Calculated properties

DFT-HSE06 gives CdCN2 [R-3m] a calculated smallest valence-to-conduction band gap at the same k-point of 3.695 eV.